First-principles data

crystal & space group & case & theory & remark & result \\
\hline
gas-phase dissociative ionization e⁻ + GeMe(NH2)2 → GeMe(NH2) + NH2⁺ + 2 e⁻ & - & - & B2GP-PLYP-D3(BJ)//ωB97X-D3(BJ) & not checked against measurements & 0 K thermochemical limit for the reaction 12.96 eV \\
OH-functionalized amorphous SiO$_2$ at 4.1 OH/nm² & - & etch step (*O)SiF3 + FNO(g) → *ONO + SiF4(g) (FNO breaking the last Si-O back bond; once the site has reacted with 2 HF), initial d(Si-F) = 1.56, 1.57, 1.57 Å and d(Si-O) = 1.60 Å at the reacting Si, 1.60 Å bond broken, cell area 1.45 nm² & transition-state theory on rev-vdW-DF2//r2SCAN+rVV10 & r2SCAN+rVV10 missed its lab check on barriers; a lower path may exist; one patch of a glass that a learned potential made; one site of one small amorphous model; the products lie above the transition state; the surface is metastable, as it has a lower form & log₁₀ of the barrier-crossing rate (s⁻¹ per free site) from the gas phase at 25 °C and 1 Torr 0.4; log₁₀ of the barrier-crossing rate (s⁻¹ per free site) from the gas phase at 250 °C and 1 Torr 0.9; log₁₀ of the barrier-crossing rate (s⁻¹ per free site) from the gas phase at 600 °C and 1 Torr 1.3; decadic logarithm of the barrier-crossing rate constant in s⁻¹ from the adsorbed state at 25 °C 5.1; decadic logarithm of the barrier-crossing rate constant in s⁻¹ from the adsorbed state at 250 °C 7.8; decadic logarithm of the barrier-crossing rate constant in s⁻¹ from the adsorbed state at 600 °C 9.2 \\
tetragonal (P42/nmc) Hf0.5Zr0.5O2 with La on 3.12% of the cation sites, Y on 3.12% of the cation sites and compensating vacancies on 1.56% of the O sites & - & stress-free, one quasi-random Hf15Zr15LaYO63 cell & PBEsol & not checked against measurements; the tetragonal cell is distorted, and is tetragonal only on average; the atoms moved further after the cell was relaxed, which leaves some stress & calculated bandgap energy (counting any defect levels) 4.10 eV \\
otherwise H-terminated Si(001)-(2×1) with rebonded SB steps & - & reaction PH3(g) → PH2* + H* (dissociative adsorption) at the two atoms of the upper terrace's last dimer (bare Si and bare Si), 4.73 nm² surface cell & RPBE//r2SCAN+rVV10 & not checked against measurements & E$_{ads}$ before reaction (negative = bound) -0.53 eV; E(product) − E(separated reactants) -1.88 eV \\
(0001) surface of β-Si$_3$N$_4$ terminated by NH$_2$ (6.0 nm⁻²) and NH (6.0 nm⁻²) & - & etch step (*N)2SiF2 + HCOOH(g) → (*N)SiF2(OCHO) + *NH (HCOOH breaking the Si-N back bond; once the site has reacted with 1 HF; the site also has a dative bond to *NH2), 1.50 nm² surface cell & HSE06-D3(BJ)//r2SCAN+rVV10 & not checked against measurements & adsorption energy E$_{ads}$ before reaction (negative = exothermic) -0.81 eV \\
a-InGaZnO (In:Ga:Zn = 2:1:1) & - & O atom (bonded to 1 In and 3 Ga at 2.00 to 2.14 Å), defect-free, melt-quenched sample 4 & LAK on r2SCAN geometries & such values missed their lab check; a learned potential made the glass & ¹⁷O quadrupolar coupling constant C_Q 1.98 MHz \\
Ge(100)-p(2×2) (clean, buckled dimers) & - & C atom (in C2H6Al; bonded to 3 H and Al; one of 2 alike) of reacted AlMe3 (split into C2H6Al (on Ge) and CH3 (on Ge)), θ = 0.78 nm⁻² & HSE06 ΔSCF on r2SCAN+rVV10 geometries & not checked against measurements; other products may be lower & C 1s core-level shift (CLS) referenced to C coordinated by 3 H and Al in the free AlMe3 molecule -1.03 eV \\
SiClOCH$_3$ adspecies on the Si termination of TaSi$_2$(10$\bar{1}$2) & - & - & rev-vdW-DF2 & this method missed its lab check & formation energy with gas-phase CH$_4$, H$_2$O, SiH$_4$, HCl and H$_2$ molecules as reference -1.32 eV \\
L12 Pd$_3$La & - & relaxed using the r2SCAN functional & HSE06 & - & areal ballistic conductance for transport normal to the (001) plane 0.353 ×10¹⁵ S/m²; areal ballistic conductance for transport normal to the (110) plane 0.394 ×10¹⁵ S/m²; areal ballistic conductance for transport normal to the (111) plane 0.420 ×10¹⁵ S/m² \\
Pbca HfO$_2$ with 6.25% Si cation-site substitution and 3.12% uncompensated O-site vacancies & - & relaxed lattice parameters and positions (zero stress), one Hf$_{30}$Si$_2$O$_{62}$ SQS, no configurational averaging & HSE06 on r2SCAN+rVV10 geometries & not checked against measurements & energy relative to the polar orthorhombic Pca2_1 phase 6.9 meV per formula unit \\
InGaZnO$_4$ in the amorphous state & - & O atom (bonded to 1 Ga and 3 Zn at 1.92 to 2.06 Å), defect-free, melt-quenched sample 6 & HSE06 on r2SCAN geometries & such values missed their lab check; a learned potential made the glass & ¹⁷O quadrupolar coupling constant C_Q -1.06 MHz \\
single Ru adatom on a coherently strained Ir bilayer on a substrate of Rh(111) & - & - & RPBE & the same calculation in r2SCAN+rVV10 missed its lab check on metal adatoms; functionals disagree on its spin; the added element's arrangement is assumed & E$_{ads}$ (vs. isolated atom, negative = bound) -4.414 eV \\
one V atom on free-standing graphene with a hexavacancy (one ring removed) & - & adsorption minimum, periodically repeated 66-atom sheet & r2SCAN+rVV10 & - & work function on the side with the atom 4.86 eV \\
a-InGaZnO (In:Ga:Zn = 10:1:1) & - & O atom (bonded to 2 In and 1 Ga at 1.79 to 2.12 Å), defect-free, melt-quenched sample 1 & LAK on r2SCAN geometries & such values missed their lab check; a learned potential made the glass & ¹⁷O quadrupolar coupling constant C_Q 4.65 MHz \\
amorphous In-Ga-Zn oxide (In:Ga:Zn = 4:1:1) & - & O atom (bonded to 3 In and 1 Ga; 3.32 Å from the defect) at an O vacancy holding one H (charge -1; as H on metal; the missing O was bonded to 2 In and 2 Ga; nearest metals Ga at 1.8 Å, Ga at 2.2 Å, In at 2.3 Å, In at 2.3 Å and Ga at 3.4 Å) & HSE06 on r2SCAN geometries & such values missed their lab check; a learned potential made the glass; the structure isn't a minimum in HSE06; it may ionize in a larger cell; metals trap two of the electrons, and in HSE06 such forms are almost never as stable as charge +1 & ¹⁷O quadrupolar coupling constant C_Q -2.12 MHz \\
2H-MoS2 & P63/mmc & interstitial Ti & r2SCAN+rVV10 & - & shortest Ti–S separation, defect charge +3 2.43 angstrom; shortest Ti–S separation, defect charge +2 2.46 angstrom; shortest Ti–S separation, defect charge +1 2.46 angstrom \\
reaction Ru(PhEt)(chd)* → Ru(cyclo[C(CHCH3)CHCHCHCHCH])(chd)* + H* on Ru(0001) precovered with 5.0 O per nm² & - & 1.59 nm² cell, PhEt: ethylbenzene, chd: 1,3-cyclohexadiene & harmonic transition-state theory on r2SCAN+rVV10//rev-vdW-DF2 & the same calculation in rev-vdW-DF2 missed its lab check on clean surfaces' barriers; any barrier to entering the layer is left out; may be too fast, as any rise to the separated fragments isn't counted & log10 of the unblocked reaction probability per gas-surface encounter at 300 °C (no blocking by the layer) 0.0 \\
gaseous WH2F2⁻ & - & quartet, anion of: difluorodihydridotungsten & PBE0-D3(BJ)//ωB97X-D3(BJ) & a ground state's spin is unsure & electronic energy of the S = 1/2 state relative to the S = 3/2 state 0.23 eV \\
Ni(CO)$_2$⁻ formation by DEA to Ni(CO)$_2$(py) with loss of pyridine in the gas phase & - & py: pyridine & r2SCAN-D4//ωB97X-D3(BJ) & not checked against measurements; the double hybrid and the other functionals disagree & 0 K thermochemical limit for the reaction 0.54 eV \\
zinc-blende GaP & F-43m & Co on Ga's site, charge -1, 3 unpaired electrons, no free-carrier scattering, 1e20 defects/cm³ & r2SCAN + T-matrix and Boltzmann transport & this method missed its lab check on dopants that give free carriers; the defect's scattering is probably a little low; leaves out scattering by the defect's spin or reorientation; the change in the bonds probably reaches beyond the atoms calculated & avg. phonon-defect scattering rate (ΔIFC only, f = 0.5 THz) 0.0025 ns⁻¹; avg. phonon-defect scattering rate (ΔIFC only, f = 1 THz) 0.042 ns⁻¹; avg. phonon-defect scattering rate (ΔIFC only, f = 1.5 THz) 0.23 ns⁻¹; avg. phonon-defect scattering rate (ΔIFC only, f = 2 THz) 0.80 ns⁻¹; avg. phonon-defect scattering rate (ΔIFC only, f = 3 THz) 8.4 ns⁻¹ \\
amorphous In-Ga-Zn oxide (In:Ga:Zn = 5:1:3) & - & In atom (neighbours O at 2.05, 2.12 and 2.16 Å; H at 1.71 and 2.39 Å; nearest metal Zn at 2.99 Å; 1.71 Å from the defect) at an O vacancy holding two H (charge 0; as two H on metals; the missing O was bonded to 3 In and 1 Ga; nearest metals Ga at 1.9 Å, In at 2.3 Å, In at 2.3 Å, In at 2.4 Å and In at 3.5 Å) & HSE06 on r2SCAN geometries & such values missed their lab check, which had only other elements; a learned potential made the glass & quadrupole coupling constant C_Q of ¹¹⁵In -462 MHz; η$_Q$ 0.65 \\
the gas-phase dissociative electron attachment e⁻ + TiCl(NMe2) → TiCl + NMe2⁻ & - & - & r2SCAN-D4//ωB97X-D3(BJ) & not checked against measurements & 0 K thermochemical limit for the reaction 3.10 eV \\
the transition state of the gas-phase reaction Si(CH3)2(N(CH3)2)2 + Si(NH2)4 → Si(CH3)2(NH2)(N(CH3)2) + Si(NH2)3(N(CH3)2) & - & singlet path, step 1 of 2; second reactant: a molecular model of an amino group; surface modeled: silicon nitride & ωB97X-D3(BJ) & - & Si-N distance (shorter bond that the reaction breaks) 1.81 Å; Si-N Mayer bond order (shorter bond that the reaction breaks) 0.99; Si-N distance (longer bond that the reaction breaks) 1.82 Å; Si-N Mayer bond order (longer bond that the reaction breaks) 0.83; internuclear distance R(Si–N) for the shorter bond formed on going from reactants to products 2.39 angstrom; Mayer bond order of the shorter Si-N bond formed in the reaction 0.28 \\
hexagonal AlN & P6$_3$mc, hexagonal & knocked-on nitrogen atom, wurtzite, coordinated by 4 Al, 192-atom supercell at 0 K, recoil direction about 3° from [0001] and 69° from the direction to a bonded neighbor, impact parameter 0.2 Å with the Al atom 3.1 Å ahead, single trajectory at a recoil energy of 74 eV & PBEsol on r2SCAN geometries & not checked against measurements & stored energy of the relaxed damage 8.81 eV \\
a vacancy of Pt in free-standing monolayer 1T-PtSe2 & - & - & rev-vdW-DF2 & depends on the cell's size; not checked against measurements & formation energy of the neutral defect relative to bulk fcc Pt 3.13 eV; formation energy of the neutral defect under Pt-rich conditions 3.13 eV; formation energy of the neutral defect under Se-rich conditions 2.25 eV \\
coincidence interface of Mo(110) with Si-terminated 3C-SiC(111) & - & commensurate 6:5 interface supercell, rotated 19.5°, SiC strained 2.3%/0.2% & r²SCAN & an idealized interface & shortest Mo-C distance across the interface 2.52 angstrom; shortest Mo-Si distance across the interface 2.52 angstrom \\
the gas-phase dissociative electron attachment e⁻ + C3H6 → allyl + H⁻ & - & parent molecule: propene, allyl: allyl radical & CCSD(T)//ωB97X-D3(BJ) & not checked against measurements & 0 K thermochemical limit for the reaction 3.00 eV \\
freestanding (110)-oriented film of SnO$_2$ in the α-PbO$_2$ structure (Pbcn, 4 cation layers thick) & - & indexed with a = 4.7 Å, b = 5.7 Å, c = 5.2 Å, no adsorbates & r2SCAN+rVV10 & not checked against measurements; the k-mesh can miss a band edge & average ionization potential of the two surfaces 7.44 eV; mean of the top- and bottom-surface EAs 5.72 eV; calculated bandgap energy (counting any surface states) 1.71 eV \\
gas-phase reaction PdCp(allyl) + H2 → Pd(allyl)H + CpH & - & - & r2SCAN-D4//PBE0-D3(BJ) & not checked against measurements; the saddle lies below the separated products; oxidative addition wasn't searched & ΔH‡ (298 K), one step, relative to separated reactants 82.0 kJ mol⁻¹ \\
wurtzite Al$_{0.67}$Sc$_{0.33}$N co-doped with Hf on 2.08% of cation sites and C on 2.08% of anion sites & - & fully relaxed, single Al$_{31}$Sc$_{16}$HfCN$_{47}$ SQS, single domain & r2SCAN+rVV10 & not checked against measurements & piezoelectric stress constant e33 2.76 C/m²; piezoelectric stress constant e31 -0.76 C/m²; piezoelectric stress constant e15 -0.21 C/m²; e$_{31}$,eff of a substrate-clamped thin film -2.64 C/m² \\
bixbyite In$_2$O$_3$ & Ia$\bar{3}$, cubic & N interstitial & r²SCAN & the spin is unsure; a lower state may be missing & local magnetic moment on the N atom in charge state 0, within its PAW sphere 0.36 μB \\
bare TiN(100) & - & ordered monolayer of the phosphonic acid C12H11O3P (R-PO(OH)2 → RPO3H* + ½ H2, R = biphenyl-4-yl), 3.2 molecules per nm², 2 per cell & BEEF-vdW on rev-vdW-DF2 geometries & this kind of calculation missed its lab check; such changes were mostly too negative & Φ$_{coated}$ − Φ$_{uncoated}$ -0.23 eV \\